Computed values

| Compound | Symmetry | Theory | Result |
|---|---|---|---|
| GaAl₃H₁₂ | R3̄m | PBEsol | bulk modulus 33 GPa |
| LiNaS₂ | P6₃/mmc | HSE06@PBE | calculated VBM–CBM gap 1.97 eV |